formula & space group & method & shear modulus μ [GPa] & Young modulus [GPa] \\
\hline
ThCN & C2/m, monoclinic & r2SCAN & 37 & 99 \\
CaCu2SnO4 & C2/m, monoclinic & r2SCAN & 37 & 101 \\
CaAg6 & I4/mmm, tetragonal & r2SCAN & 24 & 65 \\
LiAg3 & Pm-3m & r2SCAN & 19 & 52 \\
Na2HgCl4 & Cmmm, orthorhombic & r2SCAN+rVV10 & 11 & 29 \\
tetragonal RbTaO3 & - & r2SCAN & 95 & 232 \\
Y6C2O2N & P-3m1, trigonal & r2SCAN & 56 & 144 \\
LiPtAl2 & Fm-3m, cubic & r2SCAN & 70 & 180 \\
Ni2FeS3 & Pnma, orthorhombic & r2SCAN & 43 & 113 \\
PrAu2Al3 & P6/mmm, hexagonal & r2SCAN & 54 & 139 \\
TcRu2RhB4 & P-6m2, hexagonal & PBEsol & 162 & 417 \\
KAgGaAlO4 & P2_1, monoclinic & r2SCAN+rVV10 & 30 & 80 \\
Zr2OsPtSb2 & P-4m2 & PBEsol & 69 & 181 \\
La5Rh3 & I-4, tetragonal & r2SCAN & 15 & 41 \\
Mg3SiN & Pm-3m, cubic & PBEsol & 48 & 121 \\
PON & Cc, monoclinic & r2SCAN & 58 & 130 \\
Sc3InTe6 & R3 & r2SCAN & 21 & 55 \\
VWCl6 & P-31m, trigonal & r2SCAN+U+rVV10 & 7 & 18 \\
Y3GeS2 & Immm, orthorhombic & r2SCAN & 58 & 142 \\
Pb2YAgTe4 & Cmmm, orthorhombic & r2SCAN+rVV10 & 22 & 57 \\
ThSi2 & I41/amd & r2SCAN & 44 & 117 \\
Sr18NiTi8O36 & Fmmm, orthorhombic & r2SCAN & 82 & 205 \\
Sr2Ga & Pnma, orthorhombic & r2SCAN & 11 & 29 \\
La5Ru4As4O6 & I4/mmm, tetragonal & r2SCAN & 40 & 103 \\